{"compound": "TiCu2(100)", "space_group": "Cmcm", "system": "3.9 Å thin film", "method": "HISS", "vacuum work function [eV]": 4.74}
{"compound": "GaAl5(11-20)", "space_group": "P-6m2", "system": "5.7 Å thin film", "method": "r²SCAN", "remark": "doubtful", "vacuum work function [eV]": 4.03}
{"compound": "Mg3Ag3Zn2", "space_group": "Immm", "system": "(100) surface, 8.3 Å film", "method": "HSE06", "vacuum work function [eV]": 3.65}
{"compound": "BaIrCu(100)", "space_group": "C2/m", "system": "5.3 Å thin film", "method": "r²SCAN", "remark": "doubtful", "vacuum work function [eV]": 2.23}